Computed values

formula & symmetry & functional & remark & result \\
\hline
TaCo2Ag & Fm-3m & PBE & without LO-TO splitting & highest zone-center phonon 229 cm⁻¹ \\
La3TiBi2O9 & Cmmm & WC & - & formation energy -2.24 eV per atom \\
vacancy-ordered double perovskite cesium hexaiodozirconate & - & PBEsol & - & lowest optical phonon at the zone centre (negative if imaginary) 13.59 cm⁻¹; mean electronic relative permittivity 4.773; long-wavelength refractive index (mean over directions) 2.185; birefringence (extraordinary less ordinary index) 0.000 \\
Ag2Au7Sn3 & P3m1 & PBEsol & - & formation energy -0.05 eV per atom \\